C13H15NO3 (Cc, #9) / r2SCAN+rVV10 / theoretical band gap 3.93 eV